Simulation summary

## MnTiF6 (Fm-3m, cubic)
r2SCAN results
heat of formation: -3.4 eV per atom